| Crystal | Space group | System | Method | Single-atom lithium binding energy in the host [eV] | Insertion voltage for a single Li atom [V] | V(host + one Li atom) − V(host) [Å3] | Change in total cell magnetisation on addition of one lithium atom [μB] |
|---|---|---|---|---|---|---|---|
| CaBiO(PO₄) | P-1, #2 | Liᵢ center | r2SCAN+rVV10 | -0.12 | -0.12 | 20.6 | 1 |